{"formula": "WV2S2Se4", "sg": "Cm", "case": "on the lattice of WMo2S2Se4", "xc": "rVV10", "remark": "without LO-TO splitting", "highest phonon wavenumber at q = 0 (without LO–TO splitting) [cm^-1]": 371}
{"formula": "L12 TiPd3", "case": "under biaxial strain of +1% in the (001) plane", "xc": "MEAM (force field)", "frequency of the lowest Γ-point optical mode (negative values denote imaginary frequencies) [cm^-1]": 127.1}
{"formula": "Sc4AlN5", "sg": "No. 71", "xc": "PBEsol", "remark": "without LO-TO splitting", "highest phonon wavenumber at q = 0 (without LO–TO splitting) [cm^-1]": 690}
{"formula": "Ba2AsI", "sg": "No. 160", "xc": "r²SCAN0", "computed band gap Eg [eV]": 2.9}